calcium thallium nitride (Ca2TlN) in No. 63 by r2SCAN+rVV10 → enthalpy of formation -0.8 eV/atom
Ru2SiSe4 in Fd-3m by r²SCAN → enthalpy of formation -0.2 eV/atom
Mn(OH)3 in No. 1 by r2SCAN+U+rVV10 → enthalpy of formation -1.4 eV/atom; vs experiment: Mn2O3(H2O)3 (orthorhombic): formation enthalpy -1775 kJ/mol (298 K)
intermetallic PrAu5Zn in No. 119 by r²SCAN → enthalpy of formation -0.5 eV/atom
intermetallic Ir3Al5 in No. 193 by r²SCAN → enthalpy of formation -0.7 eV/atom
ZrNi4Cd in F-43m by r²SCAN → enthalpy of formation -0.3 eV/atom
rubidium indium hydride (RbInH) in No. 166 by r²SCAN → enthalpy of formation -0.3 eV/atom
Zr3Nb2Si3C in No. 193 by r²SCAN → enthalpy of formation -0.9 eV/atom
cesium rubidium iron oxide (CsRbFe4O8) in No. 146 by r²SCAN → enthalpy of formation -1.6 eV/atom
Sr2MnO3(OH) in P21 by r2SCAN+rVV10 → enthalpy of formation -2.5 eV/atom
intermetallic Pt2SnBi3 in No. 6 by r2SCAN+rVV10 → enthalpy of formation -0.3 eV/atom
intermetallic YIr in No. 194 by GGA-PBE → enthalpy of formation -0.7 eV/atom; vs experiment: YIr (phase not stated): formation enthalpy -132 kJ/mol (298 K, high temperature calorimetry)
Ti3Al2B4N3 in No. 164 by GGA-PBE → enthalpy of formation -1.2 eV/atom
zirconium niobium nitride (ZrNbN3) in No. 161 by r²SCAN → enthalpy of formation -1.4 eV/atom
Sc3ZnN in Pm-3m by r²SCAN → enthalpy of formation -1.1 eV/atom
copper phosphide (CuP2) in No. 14 by GGA-PBE → enthalpy of formation -0.1 eV/atom; vs experiment: formation enthalpy -29 kcal/mol (298 K)
silver copper fluoride (AgCuF4) in No. 14 by r²SCAN → enthalpy of formation -1.6 eV/atom
Ac2O2Se in No. 11 by GGA-PBE → enthalpy of formation -3.0 eV/atom
KHAs2O6 in No. 1 by HSE → enthalpy of formation -1.3 eV/atom
magnesium tungsten nitride (Mg3WN4) in No. 42 by HSE → enthalpy of formation -0.8 eV/atom
lanthanum actinium telluride (LaAc3Te6) in No. 167 by r2SCAN+D4 → enthalpy of formation -1.8 eV/atom
lithium nickel copper arsenide (LiNiCuAs) in No. 129 by GGA-PBE → enthalpy of formation -0.3 eV/atom
CaTaO2N in No. 26 by GGA-PBE → enthalpy of formation -2.4 eV/atom
Sr4OsO6Cl in P-1 by r2SCAN+rVV10 → enthalpy of formation -2.4 eV/atom